Calculated properties

Within rVV10, Bi1 I1 S1 in C2/m, no. 12 is found to have a lowest optical phonon at the zone centre (negative if imaginary) of 36.19 cm⁻¹.
RbAsS2 in Cc was studied in DFT (LDA), where its lowest optical phonon at the zone centre (negative if imaginary) equals 37.92 cm⁻¹.
Within rVV10, Tl2O2ClI in Pmm2 (+3.6% biaxial strain in the (001) plane) is found to have a lowest optical phonon at the zone centre (negative if imaginary) of 27.11 cm⁻¹.
the Hf-Zr-Hg-In compound HfZrHgIn in I4/mmm, no. 139 (under 15 GPa pressure) was studied in DFT-PBEsol, where its lowest optical phonon at the zone centre (negative if imaginary) equals 96.28 cm⁻¹.